- amorphous SiO2/largely crystalline HfO2 with an oxide layer of 75% Ba and 25% Nb: DFT-r2SCAN (remark: a learned potential made the glass) threshold voltage shift -1.180 V, additional thickness 3.149 Å, E_form per cation w.r.t. crystalline oxide -1.322 eV